DFT results

formula  space group  functional  result  measured
intermetallic La2Au2Ga  P4/mbm  r2SCAN  partial DOS of La 5d states at EF per eV and La atom 0.87; partial DOS of La 4f states at EF per eV and La atom 0.11; partial DOS of Au 5d states at EF per eV and Au atom 0.060; partial DOS of Ga 4s states at EF per eV and Ga atom 0.030; partial DOS of Ga 4p states at EF per eV and Ga atom 0.62  -
lithium indium sulfide (LiInS2)  Pna21  r2SCAN + spin-orbit coupling  energy separation between the VBM and the split-off band 0.077 eV; valence-band spin splitting 0.00 meV; valence-band linear Rashba/Dresselhaus spin-splitting coefficient 0.09 eV Å; conduction-band spin splitting 0.00 meV  -
Cr2O3  R-3c  HSE06  calculated bandgap energy 4.5 eV  band gap 3.3 eV (crystalline)
MgMnSnO4  Imma  r2SCAN+U  shear elastic modulus 62.6 GPa; tensile modulus 164 GPa; Poisson's ratio 0.31; density 5.11 g/cm3; inverse volume compressibility 142 GPa; AU 0.55  -
thallium silver molybdenum oxide (TlAgMoO4)  P21/m  HSE06  calculated min. direct gap 3.59 eV; calculated Eg (with SOC) 3.51 eV; calculated Eg^dir (with SOC) 3.51 eV  -
cobalt aluminum germanide (Co2AlGe2)  P-3m1  r2SCAN  real part of the dielectric function at 633 nm 5.4; ε″(633 nm) 17  -
C4H5ClN2O4  P21/c  HSE06  calculated min. direct gap 4.74 eV; calculated Eg (with SOC) 4.69 eV  -
Sc3GeC  Pm-3m  r2SCAN  imaginary part of the interband dielectric function at 0.5 eV 0.00; imaginary part of the interband dielectric function at 0.75 eV 0.65; imaginary part of the interband dielectric function at 1 eV 5.0; imaginary part of the interband dielectric function at 1.25 eV 19; imaginary part of the interband dielectric function at 1.5 eV 22; imaginary part of the interband dielectric function at 2 eV 15  -
francium titanium sulfide (Fr2TiS3)  Cmcm  r2SCAN+rVV10 shifted to the HSE06 gap  calculated energy difference ΔE (absorption onset minus band gap) 0.00 eV; optical absorption edge at 10 μm⁻¹ (direct transitions only) 2.35 eV; direct-transition absorption coefficient α(589 nm) 0.00 per μm; ideal solar cell efficiency η (thickness L = 0.5 μm, direct absorption) 16.6 %  -
intermetallic Sc8IrIn2  Immm  r2SCAN  net spin moment with SOC 3.90 μB per formula unit  -
intermetallic ZrMn6Ga6  Imm2  r2SCAN  formation energy per atom -0.3 eV/atom  -
niobium chromium phosphide (NbCr2P)  Cmcm  r2SCAN  principal EFG component Vzz at the Nb site 2.67 ×10²¹ V/m²; EFG asymmetry parameter η at the Nb site 0.34; magnitude of the Nb quadrupole coupling constant 20.7 MHz; highest ν_NQR(Nb) 3.42 MHz; principal EFG component Vzz at the Cr site -1.24 ×10²¹ V/m²; EFG asymmetry parameter η at the Cr site 0.51  -